Calculated properties

[transition-state theory with Eckart tunneling on PBE0-D3(BJ)//ωB97X-D3(BJ)] gas-phase protolysis Ru(C2H5)Cp(CO)2 + CH3OH → Ru(CH3O)Cp(CO)2 + C2H6 (remark: the same calculation in ωB97M-V missed its lab check on rates): base-10 logarithm of the limiting high-pressure rate constant k_∞ in cm³ molecule⁻¹ s⁻¹ at 100 °C = -42.5, base-10 logarithm of the limiting high-pressure rate constant k_∞ in cm³ molecule⁻¹ s⁻¹ at 200 °C = -36.7, base-10 logarithm of the limiting high-pressure rate constant k_∞ in cm³ molecule⁻¹ s⁻¹ at 300 °C = -32.8, base-10 logarithm of the limiting high-pressure rate constant k_∞ in cm³ molecule⁻¹ s⁻¹ at 400 °C = -30.1